α-Al2O3, vacancy–Y defect pair (V_Al–Y_Al), charge 0, spin 1/2, about C1 symmetry, nucleus: O with 3 Al at 1.77 to 1.83 Å, 2.7 Å from the atom with the most spin by HSE (remark: a lower, rearranged state exists) → ¹⁷O HFC principal value A_ii (lowest in magnitude) 0.41 MHz, intermediate-magnitude principal value of the ¹⁷O hyperfine tensor 0.45 MHz, largest-magnitude principal value of the ¹⁷O hyperfine tensor -12.1 MHz, core spin-polarisation contribution to A_iso(¹⁷O) 3.12 MHz